Calculated properties

Formula & Space group & Functional & Density of states within about 0.2 eV of the Fermi level [states/eV per atom] \\
\hline
tetragonal Si₂Sb₂O & No. 139 & DFT-PBE & 0.339 \\